Simulation summary

[LDA] GeSi2 (P2/m): volume = 20.2 Å³/atom
[AM05] TaVSn2 (I4mm), at 3 GPa: density of states within about 0.2 eV of the Fermi level = 0.819 states/eV per atom, mean Fermi velocity = 3.249 10⁵ m/s